Simulation summary

Within DD-PBE0, an interstitial O2 molecule in amorphous InGaZnO4 (cooled at 3 K/ps) (mean over sites beside voids) (remark: a learned potential made the glass; not checked against measurements; it may sooner change its charge at most sites; a lower hop is often missed; one hop doesn't show how mobile it is; the sites that gave a value needn't be typical) is found to have a lowest Em (single O2 hop, q = 0) of 1.71 eV.

Within HISS, interstitial N2 in a-InGaZnO with In:Ga:Zn = 5:1:3 (mean over sites beside voids) (remark: a learned potential made the glass; not checked against measurements; a lower hop is often missed; one hop doesn't show how mobile it is) is found to have a lowest Em (single N2 hop, q = 0) of 1.42 eV.

oxygen interstitial defect in a-Ga-Zn-O, Ga/Zn = 1/1 (averaged over sites) was studied in HISS (remark: a learned potential made the glass; not checked against measurements; it may sooner change its charge at most sites; a lower hop is often missed), where its lowest single-hop barrier (charge 0, the O-O bond passes to another pair of O) equals 1.75 eV.

Within HSE06 (relaxed in HSE06), H interstitial in 1:1:1 (In:Ga:Mg) amorphous In-Ga-Mg oxide (averaged over sites) (remark: a learned potential made the glass; not checked against measurements) is found to have a lowest single-hop barrier, charge +1, proton hopping to another O of 0.72 eV.

Within HISS, O interstitial in 5:1:6 (In:Ga:Zn) amorphous In-Ga-Zn oxide (averaged over sites) (remark: a learned potential made the glass; not checked against measurements; it may sooner change its charge at most sites; a lower hop is often missed) is found to have a lowest single-hop barrier (charge 0, the O-O bond passes to another pair of O) of 1.81 eV.